Simulation summary

[LDA] IrCaB (C2/m, #12), (100) facet, 10.4 Å film: N(E) within ~0.2 eV of E_F = 0.339 states/eV per atom
[r2SCAN] Sr2MnO3F (P4/nmm), (100) surface, 7.6 Å film (remark: not the ground state): electron affinity χ = 3.29 eV
[PBEsol] RbCsTeF₆ (P3, #143), neutral vacant F site (2-fold site), 27-atom cell, from the pure elements: E_form = 3.97 eV
[HISS] Rh3Sn4, (100) film, about 12 Å thick: theoretical band gap E_g = 0.00 eV
[HSE06] AlWTi₂ (Fm-3m, #225): theoretical band gap E_g = 0.00 eV
[HSE06] Tm2Ni2Al (Immm): theoretical band gap E_g = 0.00 eV
[PBEsol] Cs2NaErF6 (I4/mmm) (remark: not the ground state): maximum local spin moment = 2.886 μ_B
[PBEsol] AlMo₂Ti (F-43m, #216), (110) facet, 8.8 Å film: E_vac − E_F = 4.49 eV
[r2SCAN+SOC] AgAu₅Sc₆ (Cmmm, #65): N(E) within ~0.4 eV of E_F = 0.701 states/eV per atom
[PBEsol] Au₂Rh₃IrLa₄ (Cm, #8): bulk elastic modulus = 92 GPa
[PBEsol] Nb₃S₄ (P6₃/m, #176), N atom occupying a S lattice site (6-fold site), 1 in 16: N(E) within ~0.4 eV of E_F = 0.408 states/eV per atom
[HSE06] Ga₃Rh₄Sc (Pmmm, #47): N(E) within ~0.4 eV of E_F = 0.233 states/eV per atom
[PBEsol] Pd₁₄CrTe (P4/mmm, #123): N(E) within ~0.4 eV of E_F = 1.240 states/eV per atom, near-E_F spin polarization = 17.74 %, maximum local spin moment = 2.949 μ_B
[r2SCAN] Pd₄Sr₂PAs₃ (P-4m2, #115), neutral vacant As site (4-fold site), 40-atom cell: average displacement of first-nearest-neighbor atoms away from the defect site = -0.136 Å, largest atomic shift in the host crystal = 0.137 Å
[HISS] Ga₄NiTi₅ (P4/mmm, #123), (110) facet, 5.9 Å film (remark: doubtful: it includes the strain energy of another functional's geometry): surface energy σ = 1.81 J/m^2
[SCAN+rVV10] SrCaZnP2 (Cmc21): harmonic mean of the directional hole effective masses = 0.375 m₀
[OFR2] Ga₂Au₂MgSr (P-3m1, #164): N(E) within ~0.2 eV of E_F = 0.346 states/eV per atom
[LDA] CoAu2Cu3Sn6 (P3m1), neutral Au vacancy (next to 1 Co, 1 Cu and 6 Sn), 36-atom cell, from the pure elements (remark: doubtful: it includes the strain energy of another functional's geometry): E_form = 1.45 eV
[LDA] PdSc₆Si₂ (P31m, #157), neutral Pd-on-Sc antisite (4-fold site), 27-atom cell: N(E) within ~0.4 eV of E_F = 1.156 states/eV per atom
[r2SCAN] KMgSbCl6 (P312): volume = 29.7 Å³/atom
[HSE06] TlAuBr₄ (C2/m, #12): theoretical largest gap near E_F = 2.026 eV, theoretical highest occupied to lowest unoccupied eigenvalue gap = 1.506 eV
[LDA] MoCo3 (I4/mmm), Fe substituting for Co (site 1 of 2), 16.7% Fe: N(E) within ~0.4 eV of E_F = 1.174 states/eV per atom, near-E_F spin polarization = -11.99 %, total spin moment m_s of the cell = 3.908 μ_B, maximum local spin moment = 1.820 μ_B
[PBEsol] Ag₃NiCo₃Ru (P1, #1): magnetization M = 0.75 Bohr magnetons per atom
[r2SCAN] Ir₂Hf₂La (I4/mmm, #139): volume = 22.4 Å³/atom